Computed values

| Compound | Symmetry | System | Method | Remark | Result |
|---|---|---|---|---|---|
| Sn₄S₃Se₃Te₂ | P3m1, trigonal | - | rVV10 | - | formation enthalpy -0.28 eV per atom |
| In3Al2P2Sb3 | R3m | +1.5% biaxial strain in the (0001) plane | PBEsol0 | - | computed minimum direct band gap 0.984 eV; E(ε) − E(0) 5.037 meV atom⁻¹; half-trace of the in-plane stress tensor (compression negative) 1.876 GPa |
| MgGa₂ intermetallic | P6/mmm, hexagonal | - | HSE06 | doubtful | mean Fermi velocity ⟨vF⟩ 15.49 10⁵ m/s |
| HfVSe4 | P2/m | - | LDA | - | density of states within about 0.2 eV of the Fermi energy 0.615 states/eV per atom; spin polarization P close to the Fermi level 28.12 %; largest atomic spin magnetic moment 0.586 μ_B |